We ran DFT (r2SCAN) on CsSrSb (space group P4/nmm) and found that its volume is 48.6 Å³ per atom.